{"compound": "ceria (CeO2)", "space_group": "Fm-3m", "system": "Mn on Ce's site", "method": "G0W0@r2SCAN + r2SCAN relaxation energies", "remark": "less sure for a partly filled d or f shell; r2SCAN misplaces the host's 4f levels; a charge may not be stable; the host's gap may be too narrow; not converged with the cell's size; not checked against measurements", "trap level E_t − E_v (+3/+2) [eV]": 0.43}
{"compound": "4H-silicon carbide", "system": "complex of an aluminum dopant on a silicon site and a beryllium dopant on a silicon site, most stable geometry for each charge state", "method": "HSE06", "remark": "the spin is unsure; its two charges lie on unlike sites or axes; not checked against measurements", "trap level E_t − E_v (0/−1) [eV]": 0.31, "∂(ε(0/-1) − E_VBM)/∂P [meV/GPa]": 1, "pressure dependence of the (0/-1) level depth below E_C, d(E_C − E_T)/dP [meV/GPa]": 1}
{"compound": "zinc-blende ZnS", "space_group": "F-43m", "system": "Ag on Zn's site next to Al on Zn's site, in its lowest form at each charge", "method": "r2SCAN", "remark": "not checked against measurements", "trap level E_t − E_v (+1/0) [eV]": 0.05, "∂(ε(+1/0) − E_VBM)/∂P [meV/GPa]": -7, "pressure dependence of the (+1/0) level depth below E_C, d(E_C − E_T)/dP [meV/GPa]": 66}
{"compound": "orthorhombic antimony sulfide", "system": "phosphorus dopant on an antimony site, Wyckoff 4c, CN = 6 (S), d_avg = 2.84 Å", "method": "HSE06", "remark": "a lower state may be missing", "trap level E_t − E_v (+2/0) [eV]": 0.50, "trap depth E_c − E_t (+2/0) [eV]": 1.33}
{"compound": "diamond (carbon)", "system": "zinc at a substitutional site, N↑ − N↓ equivalent to 1 μB at q = -1 and 0 μB at q = -2", "method": "r2SCAN", "remark": "this method missed its lab check", "trap level E_t − E_v (−1/−2) [eV]": 2.59, "trap depth E_c − E_t (−1/−2) [eV]": 1.77}
{"compound": "Mn interstitial in carbon-doped oxide (SiCOH) with CH3:Si = 2:3", "system": "lowest-energy site per supercell, averaged over supercells", "method": "DD-PBE0 on r2SCAN geometries", "remark": "not checked against measurements; the glass is a bond-switching model", "trap level E_t − E_v (+2/0) [eV]": 5.51}
{"compound": "wurtzite ZnO", "space_group": "P63mc", "system": "Te on O's site, net spin 0 μB at charge +4 and 1 μB at charge +3, in a metastable form at charge +3", "method": "HISS", "remark": "the same atoms are lower as another defect; one charge is never the lowest (negative U); an unsure charge correction; this method missed its lab check", "trap level E_t − E_v (+4/+3) [eV]": 0.95, "trap depth E_c − E_t (+4/+3) [eV]": 2.51}
{"compound": "wurtzite beryllium oxide", "system": "silver dopant on a beryllium site", "method": "HSE06", "remark": "less sure for a partly filled d or f shell; the host's gap may be too narrow", "trap level E_t − E_v (+1/0) [eV]": 1.64, "trap depth E_c − E_t (+1/0) [eV]": 7.92, "trap level E_t − E_v (0/−1) [eV]": 2.84, "trap depth E_c − E_t (0/−1) [eV]": 6.73, "trap level E_t − E_v (−1/−3) [eV]": 8.98, "trap depth E_c − E_t (−1/−3) [eV]": 0.58}
{"compound": "α-aluminum oxide", "system": "complex of a germanium dopant on an aluminum site and a zinc dopant on an aluminum site, most stable geometry for each charge state", "method": "r2SCAN", "remark": "the pair may not be bound; its two charges lie on unlike sites or axes; not checked against measurements", "trap level E_t − E_v (0/−2) [eV]": 5.33, "∂(ε(0/-2) − E_VBM)/∂P [meV/GPa]": 38, "pressure dependence of the (0/-2) level depth below E_C, d(E_C − E_T)/dP [meV/GPa]": 12}
{"compound": "luzonite-type Ga0.75Al0.25As", "system": "bromine dopant on an arsenic site, ordered phase of the alloy", "method": "HSE06", "trap level E_t − E_v (+2/0) [eV]": 1.45, "trap depth E_c − E_t (+2/0) [eV]": 0.22}
{"compound": "2H-aluminum nitride", "system": "complex of a scandium dopant on an aluminum site and a zirconium dopant on an aluminum site, most stable geometry for each charge state", "method": "DD-r2SCAN", "remark": "its two charges lie on unlike sites or axes; not checked against measurements", "trap level E_t − E_v (+1/0) [eV]": 4.85, "∂(ε(+1/0) − E_VBM)/∂P [meV/GPa]": 12, "pressure dependence of the (+1/0) level depth below E_C, d(E_C − E_T)/dP [meV/GPa]": 31}
{"compound": "vacancy of Mo beside O on Se's site in free-standing monolayer 2H-MoSe2", "method": "rev-vdW-DF2", "remark": "such values missed their lab check", "trap level E_t − E_v (−1/−2) [eV]": 1.78, "trap depth E_c − E_t (−1/−2) [eV]": -0.28, "vacuum-aligned ε(-1/-2) [eV]": -3.76}
{"compound": "tetragonal BTO", "system": "vanadium dopant on a barium site", "method": "DD-RSH-CAM", "remark": "the perfect host is probably unstable at 0 K; less sure for a partly filled d or f shell; this method missed its lab check", "trap level E_t − E_v (+3/+1) [eV]": 1.84, "trap depth E_c − E_t (+3/+1) [eV]": 2.47, "trap level E_t − E_v (+1/0) [eV]": 3.65, "trap depth E_c − E_t (+1/0) [eV]": 0.66}
{"compound": "ordered Ga0.25Al0.75P", "space_group": "#215", "system": "lithium dopant on a gallium site, ordered phase of the alloy", "method": "HSE06", "remark": "not converged with the cell's size", "trap level E_t − E_v (0/−1) [eV]": 0.47, "trap depth E_c − E_t (0/−1) [eV]": 1.84, "trap level E_t − E_v (−1/−2) [eV]": 0.81, "trap depth E_c − E_t (−1/−2) [eV]": 1.49}
{"compound": "rhombohedral LaAlO3", "space_group": "R-3c", "system": "interstitial Ag", "method": "HSE06", "remark": "a lower state may be missing; less sure for a partly filled d or f shell; r2SCAN misplaces the host's 4f levels; the host's gap may be too narrow; this method missed its lab check", "trap level E_t − E_v (+3/+2) [eV]": 0.97, "trap depth E_c − E_t (+3/+2) [eV]": 4.51, "trap level E_t − E_v (+2/+1) [eV]": 1.58, "trap depth E_c − E_t (+2/+1) [eV]": 3.90}
{"compound": "monoclinic zirconium dioxide", "system": "platinum dopant on a zirconium site, spin magnetic moments of 1 and 0 μB in charge states -3 and -4, respectively, metastable in charge state -4", "method": "r2SCAN", "remark": "one charge is never the lowest (negative U); it has rearranged away from the named sites; this method missed its lab check", "trap level E_t − E_v (−3/−4) [eV]": 3.78, "trap depth E_c − E_t (−3/−4) [eV]": 0.37}
{"compound": "ordered AlSb0.5As0.5", "space_group": "#115", "system": "oxygen dopant on an arsenic site, ordered phase of the alloy", "method": "DD-RSH-CAM", "remark": "spin-orbit coupling matters here, and is left out; this method missed its lab check", "trap level E_t − E_v (+1/−1) [eV]": 0.75, "trap depth E_c − E_t (+1/−1) [eV]": 0.67}
{"compound": "ordered Sc0.125Al0.875N", "space_group": "#8", "system": "manganese dopant on a scandium site, ordered phase of the alloy", "method": "DD-RSH-CAM", "remark": "less sure for a partly filled d or f shell; this method missed its lab check", "trap level E_t − E_v (+2/+1) [eV]": 0.90, "trap depth E_c − E_t (+2/+1) [eV]": 5.10, "trap level E_t − E_v (+1/0) [eV]": 1.55, "trap depth E_c − E_t (+1/0) [eV]": 4.45, "trap level E_t − E_v (0/−1) [eV]": 2.55, "trap depth E_c − E_t (0/−1) [eV]": 3.45}
{"compound": "ordered Mg0.75Cd0.25Te", "space_group": "#215", "system": "tin dopant on a tellurium site, ordered phase of the alloy", "method": "HSE06", "remark": "spin-orbit coupling matters here, and is left out; the host's gap may be too narrow", "trap level E_t − E_v (+4/+2) [eV]": 0.46, "trap depth E_c − E_t (+4/+2) [eV]": 2.29, "trap level E_t − E_v (+2/0) [eV]": 1.00, "trap depth E_c − E_t (+2/0) [eV]": 1.75, "trap level E_t − E_v (0/−1) [eV]": 1.70, "trap depth E_c − E_t (0/−1) [eV]": 1.05}
{"compound": "cubic boron arsenide", "system": "nickel dopant on a boron site, most stable geometry for each charge state", "method": "r2SCAN", "remark": "one charge would lose its carrier to a band; not checked against measurements", "trap level E_t − E_v (−1/−2) [eV]": 1.38, "∂(ε(-1/-2) − E_VBM)/∂P [meV/GPa]": -3, "pressure dependence of the (-1/-2) level depth below E_C, d(E_C − E_T)/dP [meV/GPa]": -4}
{"compound": "ordered Hf0.5Zr0.5O2", "space_group": "#7", "system": "complex of a tantalum dopant on a hafnium site and a vacancy on the zirconium sublattice, atomically ordered alloy, global-minimum geometry for each charge state q", "method": "DD-r2SCAN", "remark": "its two charges lie on unlike sites or axes; not checked against measurements", "trap level E_t − E_v (−3/−4) [eV]": 5.56, "∂(ε(-3/-4) − E_VBM)/∂P [meV/GPa]": 17, "pressure dependence of the (-3/-4) level depth below E_C, d(E_C − E_T)/dP [meV/GPa]": -4}
{"compound": "yttrium aluminum garnet (YAG)", "system": "silver at an interstitial site", "method": "DD-RSH-CAM", "remark": "a lower state may be missing; less sure for a partly filled d or f shell; the host's gap may be too wide; this method missed its lab check", "trap level E_t − E_v (+3/+2) [eV]": 1.68, "trap depth E_c − E_t (+3/+2) [eV]": 6.40, "trap level E_t − E_v (+2/+1) [eV]": 2.32, "trap depth E_c − E_t (+2/+1) [eV]": 5.76}
{"compound": "GaAlSb2", "space_group": "P-4m2", "system": "interstitial C, an ordered alloy", "method": "r2SCAN+rVV10 with HSE06 band edges", "remark": "a lower state may be missing; spin-orbit coupling matters here, and is left out", "trap level E_t − E_v (+1/0) [eV]": 0.19, "trap depth E_c − E_t (+1/0) [eV]": 0.90}
{"compound": "diamond cubic silicon", "space_group": "#227", "system": "silicon self-interstitial, spin magnetic moments of 1 and 0 μB in charge states +1 and 0, respectively, metastable in charge state +1", "method": "r2SCAN", "remark": "one charge is never the lowest (negative U); this method missed its lab check", "trap level E_t − E_v (+1/0) [eV]": 0.51, "trap depth E_c − E_t (+1/0) [eV]": 0.26}